Calculations on the (111) surface of Sr5Hg2 (C2/c) with DFT (PBEsol) yield a WF of 2.52 eV.